Simulation summary

* In2SeS, nanosheet: PW91 average two-dimensional elastic modulus E2D 50.82 N/m